Computed values

Compound & Space group & Method & Remark & Magnetic moment [μB per atom] \\
\hline
NaMnSbO3 & P-1 & r²SCAN+U & - & 0.00 \\
Ta3Mn3C & I41md & DFT-r2SCAN & - & 0.32 \\
Ti3Ni2Be7 & R-3m & DFT-r2SCAN & - & 0.26 \\
KNdS2 & R-3m & HSEsol & 4f moments left out & 0.00 \\